Simulation summary

When Al2S2IBr (Cm) (shear strain of +2.4% between the [010] and [100] directions) is calculated with rev-vdW-DF2 (remark: without LO-TO splitting), the highest optical phonon frequency at Γ is 474 cm⁻¹. We ran optB88-vdW on Sr4Ir4CdInSi2 (I4mm) (remark: doubtful: it includes the strain energy of another functional's geometry) and found that its formation enthalpy is -0.44 eV/atom. When the scandium indium aluminum nitride Sc2InAl3N6 (P-3m1) is calculated with HSE06 hybrid DFT, the wavenumber of the lowest-lying optical phonon at the Brillouin zone centre (negative if imaginary) is 97.18 cm⁻¹. We ran rev-vdW-DF2 on InGaPAs (R3m) (-4.5% biaxial strain in the (0001) plane) and found that its cell volume per atom is 23.1 Å^3/atom.